Simulation summary

Within HSE06 + spin-orbit coupling, p-type carriers in LaAgTeS (R-3m, no. 166) is found to have a thermopower at 900 K for a doping level of 1e+18 cm⁻³ of 629 μV K⁻¹, a thermopower at 900 K for a doping level of 1e+19 cm⁻³ of 432 μV K⁻¹, a thermopower at 900 K for a doping level of 1e+20 cm⁻³ of 242 μV K⁻¹ and a thermopower at 900 K for a doping level of 1e+21 cm⁻³ of 108 μV K⁻¹.

Within r2SCAN+U, NiCrO(PO4) (C2/c, no. 15) (at 600 K) is found to have a median mean free path of heat-carrying phonons of 17 nm, a median speed of heat-carrying phonons of 4.0 km s⁻¹ and a median τ of heat-carrying phonons of 4.5 ps.

Within r²SCAN, NdS2 (P21/c, no. 14) is found to have a Fröhlich α (electrons) of 0.918, a polaronic binding energy of a conduction electron of 29 meV, an electron effective mass including polaronic renormalisation of 0.45 m0, a hole polaron coupling constant (Froehlich alpha) of 1.23, a hole polaron binding energy of 39 meV and a hole effective mass including the polaron correction of 0.68 m0.

Within r2SCAN + spin-orbit coupling, In2O3 (Pnma, no. 62) (remark: The undoped crystal's own electrons and holes change the coefficient by 10 μV/K or more up to 10¹⁸ per cm³ at 600 K and up to 10¹⁹ at 900 K, and the second set's often at heavier doping and lower temperature too. Those values, of which some even have their sign reversed, hang on the gap, and on giving electrons and holes the same relaxation time. r2SCAN usually makes a gap too narrow. HSE06 gives these bands a gap of 1.68 eV) is found to have an intrinsic Seebeck coefficient at 600 K with DOS scattering of -659 μV K⁻¹ and an intrinsic Seebeck coefficient at 900 K with DOS scattering of -396 μV K⁻¹.

Within r²SCAN, MgCoGe (P4/nmm, no. 129) is found to have a Mg-projected ⟨ωph⟩ of 228 cm⁻¹, a Co-projected ⟨ωph⟩ of 211 cm⁻¹ and a Ge-projected ⟨ωph⟩ of 182 cm⁻¹.

P-type carriers in CsSnSe3 (P-1, no. 2) was studied in HSE06 + spin-orbit coupling, where its peak thermoelectric power factor per relaxation time at 300 K equals 14 ×10¹⁰ W/(m K² s), its peak thermoelectric power factor per relaxation time at 600 K equals 21 ×10¹⁰ W/(m K² s) and its peak thermoelectric power factor per relaxation time at 900 K equals 23 ×10¹⁰ W/(m K² s).

Within r²SCAN, Al8SiO14 (Pmc21, no. 26) is found to have an effective longitudinal optical phonon frequency of 91 meV.

AgIn4AlTe8 (P-42m, no. 111) (at 600 K) was studied in r2SCAN+rVV10, where its phonon frequency at which cumulative κ_lat reaches 50% of the total equals 23 cm⁻¹ and its phonon frequency at which cumulative κ_lat reaches 90% of the total equals 53 cm⁻¹.

Within r²SCAN, Ba3Zn5In2O11 (F-43m, no. 216) (remark: signs depend on the cell's orientation) is found to have a piezo coefficient d14 of 6.7 pC/N.

Within r²SCAN, Ca2(Se2O5)(SeO3) (P-1) (remark: without LO-TO splitting) is found to have a highest phonon wavenumber at q = 0 (without LO–TO splitting) of 905 cm⁻¹.

Within r²SCAN, Y3GaO6 (Cmc21) is found to have a peak electromechanical coupling k² of the shear thickness mode of 1.4 %, a maximum effective transverse piezoelectric coefficient e31,f of 0.36 C m⁻² and a maximum energy harvesting figure of merit of 1.0 GPa.

Sr5Cr5O14 (R-3m, no. 166) was studied in r2SCAN+U (remark: has imaginary modes; without LO-TO splitting), where its highest phonon wavenumber at q = 0 (without LO–TO splitting) equals 861 cm⁻¹.

Within r²SCAN, β-InSe (P63/mmc, no. 194) is found to have a mh* (Fröhlich model) of 0.46 m0 and an electron effective mass in the Fröhlich model of 0.12 m0.

GdUH2I4 (P-6m2, no. 187) (at 300 K) was studied in r2SCAN+rVV10, where its phonon frequency at which cumulative κ_lat reaches 50% of the total equals 46 cm⁻¹ and its phonon frequency at which cumulative κ_lat reaches 90% of the total equals 84 cm⁻¹.

Within r2SCAN + spin-orbit coupling, KBiSe2 (R-3m) (remark: The undoped crystal's own electrons and holes change the coefficient by 10 μV/K or more up to 10¹⁹ per cm³ at 900 K, and the second set's often at heavier doping and lower temperature too. Those values, of which some even have their sign reversed, hang on the gap, and on giving electrons and holes the same relaxation time. r2SCAN usually makes a gap too narrow. HSE06 gives these bands a gap of 1.17 eV) is found to have an intrinsic Seebeck coefficient at 600 K with DOS scattering of -736 μV K⁻¹ and an intrinsic Seebeck coefficient at 900 K with DOS scattering of -477 μV K⁻¹.

P2Se2O9 (Cc, no. 9) was studied in r²SCAN, where its single-crystal elastic constant C44 equals 41.8 GPa, its single-crystal elastic constant C55 equals 36.4 GPa, its single-crystal elastic constant C66 equals 54.9 GPa, its single-crystal elastic constant C15 equals -11.5 GPa, its single-crystal elastic constant C25 equals 2.9 GPa and its single-crystal elastic constant C35 equals 0.1 GPa.